First-principles data

HSE06 hybrid DFT gives hafnium-site scandium in monoclinic HfO₂ in P2₁/c, monoclinic (global-minimum configuration found for each charge state) (remark: not checked against measurements) an E_f(strained) − E_f(unstrained) for q = -1 at E_F = E_VBM, hydrostatic ΔV/V_0 = -1.5% of 20 meV, an E_f(strained) − E_f(unstrained) for q = -1 at E_F = E_VBM, hydrostatic ΔV/V_0 = +1.5% of -5 meV, a formation energy at -2% (001) biaxial strain relative to the unstrained crystal, charge state -1, Fermi level at the valence band maximum of 96 meV, a formation energy at +2% (001) biaxial strain relative to the unstrained crystal, charge state -1, Fermi level at the valence band maximum of -62 meV, a change in defect formation energy at -1% strain under uniaxial stress along [100], charge state -1, Fermi level at the VBM of 42 meV and a change in defect formation energy at +1% strain under uniaxial stress along [100], charge state -1, Fermi level at the VBM of -41 meV.

r2SCAN meta-GGA predicts that V_O + 2 N (replacing 2 O beside the vacancy) near the a-InGaZnO₄/a-SiO₂ interface (model no. 2) (d_int = 0.5 Å (in a-InGaZnO₄, from interface #2)) (remark: one site in one model; the defect moves or rebonds away from this site; a lower structure may be missing; includes a wider rearrangement of the stack; an unsure charge correction; not checked against measurements) has an energy of the passivating reaction with atom exchange against N₂ and O₂ molecules (negative when exothermic), Fermi level mid-gap in amorphous InGaZnO₄ of 7.33 eV.

HSE06 on r2SCAN geometries gives a Zn atom (neighbours O at 1.93, 1.95, 2.01 and 2.10 Å; nearest metal Zn at 2.76 Å; 5.08 Å from the defect) at an O vacancy (charge +1; the missing O was bonded to 1 Ga and 3 Zn; nearest metals Ga at 1.9 Å, Zn at 2.2 Å, Zn at 2.3 Å, Zn at 2.5 Å and Zn at 3.5 Å) in amorphous oxide of Ga and Zn in the atomic ratio 1:2 (remark: not checked against measurements; a learned potential made the glass; it may ionize in a larger cell; the isotropic part lacks core polarization; this form is never the stable one in HSE06) a Fermi contact term a_iso for ⁶⁷Zn of 23.1 MHz, a smallest-magnitude ⁶⁷Zn A-tensor principal component of 22.2 MHz, an intermediate-magnitude principal component of the zinc-67 hyperfine interaction of 22.5 MHz and a ⁶⁷Zn hyperfine principal value (largest in magnitude) of 24.7 MHz.

DD-PBE0 gives one added water molecule (whole or as two hydroxyls) in amorphous In-Ga oxide (In:Ga = 1:1) (at a site beside a void where it rests at charge 0 as two hydroxyls, with O bonded to In at 2.16 Å, In at 2.31 Å, In at 2.50 Å, and O bonded to Ga at 1.95 Å, In at 2.35 Å, In at 2.38 Å) (remark: a learned potential made the glass; not checked against measurements, and a related check on crystals missed; one site in one model) a relative energy of the two-OH form (intact molecule taken as zero) of -0.43 eV.

rev-vdW-DF2 predicts that PH2 adsorbed on Ru/Si-terminated CsCl-type RuSi(110) has a net QTAIM charge on the adsorbate of -0.06 e, a work-function difference between the surface with and without the adsorbate, one adsorbate per 0.97 nm² of -0.29 eV and a harmonic ν_max of the adsorbate of 2312 cm-1.

ωB97M-V//ωB97X-D3(BJ) predicts that SnH₂Cl₂⁺ → SnH₂Cl⁺ + Cl (gas phase) (remark: not checked against measurements) has a dissociation energy at 0 K of 1.05 eV.

scalar-relativistic r2SCAN gives the Co–Sr pair (neutral atoms, isolated) (lowest electronic state found, positive when Sr carries the partial positive charge) an electric dipole moment at an internuclear distance of 0.25 Å of 6.25 D, an electric dipole moment at an internuclear distance of 0.3 Å of 3.08 D, an electric dipole moment at an internuclear distance of 0.35 Å of 3.19 D, an electric dipole moment at an internuclear distance of 0.4 Å of 2.81 D, an electric dipole moment at an internuclear distance of 0.45 Å of 2.72 D and an electric dipole moment at an internuclear distance of 0.5 Å of 0.97 D.

ωB97M-V//ωB97X-D3(BJ) predicts that gaseous CH3CH2CHCH (remark: not checked against measurements) has a first adiabatic ionization energy (cation relaxes to a rearranged structure) of 7.04 eV.

HSE06 at r2SCAN's lattice predicts that a pair made of silicon-site germanium and a hydrogen interstitial defect in β-Si₃N₄ (charge -1, Cs symmetry, local vibrational mode: the highest of 2, mainly a stretch of N-H) has a harmonic vibrational frequency of 3568 cm-1.

r2SCAN meta-GGA gives an O atom (bonded to 3 In; 3.15 Å from the defect) at an O vacancy holding one H (charge -1; as H on metal; the missing O was bonded to 2 In and 1 Zn; nearest metals In at 1.7 Å, In at 2.1 Å, Zn at 2.1 Å, In at 3.4 Å and In at 3.5 Å) in amorphous In-Ga-Zn oxide (In:Ga:Zn = 4:2:3) (remark: not checked against measurements; a learned potential made the glass; metals trap two of the electrons, and in HSE06 such forms are almost never as stable as charge +1; without the cell's charged background, about 0.2 eV higher per unit of positive charge; with the core hole its sign may differ) an O 1s binding energy shift in the initial-state approximation, relative to the O mean in the pristine film of -0.16 eV and an initial-state ΔBE(O 1s) vs. the same atom without the defect of -0.31 eV.

PBEsol + defect scattering theory gives off-center Cl on Al's site in Al2Ti in Cmmm (the 4j Al site, with the a axis shorter than b) (remark: not checked against measurements) an orientationally averaged specific residual resistivity (dilute limit) of 41.6 μΩ cm per at.%.

r2SCAN+rVV10 predicts that the reaction O-H* + InMe3 → O-InMe2* + CH4 (first ligand exchange) on Si(100)-(2×1), with one OH and one H on each dimer, and every OH on the same side of the row (1.18 nm² cell) has a TS bond length of the new H-C bond of 1.54 Å, a TS bond length of the new In-O bond of 2.31 Å, a TS bond length of the scissile O-H bond of 1.11 Å, a TS bond length of the scissile In-C bond of 2.46 Å and a lower bound on the magnitude of the TS imaginary frequency of 670 cm-1.

r2SCAN+rVV10 gives polar o-ZrO₂ co-doped on the cation sublattice with La (6.25%) and Nb (6.25%) (ε_biax = 0%, (001) film, one Zr₂₈La₂Nb₂O₆₄ SQS, monodomain, axes: 1 long, 3 along P (P = 0 in fluorite)) (remark: not checked against measurements) a stiffness tensor element c11 of 333 GPa, a stiffness tensor element c22 of 371 GPa, a stiffness tensor element c33 of 352 GPa, a stiffness tensor element c23 of 125 GPa, a stiffness tensor element c13 of 101 GPa and a stiffness tensor element c12 of 133 GPa.

PBE0-D3(BJ)//ωB97X-D3(BJ) gives gaseous AuH (name: gold monohydride) (remark: not checked against measurements) a first vertical ionization energy of 10.07 eV, an adiabatic ionisation potential (AIP) of 10.07 eV, a vertical electron affinity (VEA) of 0.70 eV, an adiabatic electron affinity (AEA) of 0.76 eV and an anion VDE of 0.83 eV.

ωB97M-V/SMD//B3LYP-D4 gives the third transition state in the aqueous cleavage of the Al-O bond of [Al(OH)3-OSi(OH)3]⁻ (a cluster model of a silicate of Al) by HF with H3O⁺ (3 further explicit waters, etchant at 1 mol/L, its parts already together, a path on which the metal first binds the new group; at this point: Al-O breaks) an Al–O(leaving group) Wiberg bond index of 0.16, an IAO partial charge of the central Al of 1.56 e and an IAO charge q(O) of the leaving atom of -0.87 e.

HSE06 (partly with r2SCAN force constants) + T-matrix and Boltzmann transport gives a vacancy on O's site in ZnInGaO4 in R3m (ordered model, (3 Ga + 1 Zn)-coordinated O site, neutral, 1e20 defects/cm³) (remark: the same calculation in r2SCAN missed its lab check; the real, disordered material conducts heat much less well; a lower structure may have been missed; this charge state may not be the stable one) an average inverse phonon lifetime due to defects at 0.5 THz of 0.016 ns⁻¹, an average inverse phonon lifetime due to defects at 1 THz of 0.25 ns⁻¹, an average inverse phonon lifetime due to defects at 1.5 THz of 1.3 ns⁻¹, an average inverse phonon lifetime due to defects at 2 THz of 5.8 ns⁻¹, an average inverse phonon lifetime due to defects at 3 THz of 53 ns⁻¹ and an average inverse phonon lifetime due to defects at 4 THz of 27 ns⁻¹.